[ωB97X-D3(BJ)] transition state for gas-phase ligand exchange between TaBr5 and GeH4 to give TaHBr4 and GeH3Br, reaction path with 2S+1 = 1: d(Ta–Br) of the breaking bond = 2.66 Å, Mayer bond index of the breaking Ta···Br bond = 0.65, d(Ge–H) of the breaking bond = 1.82 Å, Mayer bond index of the breaking Ge···H bond = 0.32, r(Ta–H) for the bond being formed = 1.82 Å, Mayer bond order of the developing tantalum–hydrogen bond = 0.55